Simulation summary

Rb<sub>3</sub>Sb<sub>2</sub>I<sub>6</sub>Cl<sub>3</sub> [P-3m1] / r2SCAN+rVV10 / calculated band gap 1.7 eV
InLiTeS [Cc] / r2SCAN+rVV10 / electron mass (at 17° from c) 0.24 m_e / electron mass (along b) 0.29 m_e / electron mass (at 17° from the normal to the bc plane) 0.35 m_e
UEr<sub>2</sub>Sr<sub>3</sub>As<sub>6</sub> [C2/m] / r2SCAN+rVV10 shifted to the HSE06 gap / refractive index at 589 nm (perpendicular to the ab plane) 4.35 / refractive index at 589 nm (along a) 4.82 / refractive index at 589 nm (along b) 4.76
Au3Zn2Sn2 [C2/m] / DFT (r2SCAN) / volume 20 Å³/atom
C<sub>24</sub>H<sub>20</sub>N<sub>4</sub> [I-42m] / r2SCAN with spin–orbit coupling / valence spin splitting 0.00 meV / conduction spin splitting 0.00 meV
Sr2CeYCu2RuO10 [I4mm] / r2SCAN+U / energy above hull 37 meV/atom / density 6.26 g/cm³
TaOBr<sub>2</sub>Cl [C2/m] / r2SCAN+rVV10 / nearest neighbours (Ta–O) 1.91 Å / nearest neighbours (Ta–Cl) 2.28 Å / nearest neighbours (Ta–Br) 2.43 Å
AgLaBaTeS<sub>2</sub> [Cmcm] / r2SCAN+rVV10 / mean Bader charge (Ag) 0.09 e / mean Bader charge (Ba) 1.48 e / mean Bader charge (La) 1.86 e / mean Bader charge (Te) -0.96 e / mean Bader charge (S) -1.23 e